Computed values

Formula; Symmetry; Case; Method; Remark; Result
alpha-TiNBr; Pmmn, orthorhombic; under biaxial strain of -1.5% in the (001) plane; LDA; without LO-TO splitting; top optical phonon 713 cm-1
KLaNbRuO6; F-43m; -; SevenNet-l3i5 (machine-learned potential); -; volume 13.0 Å³/atom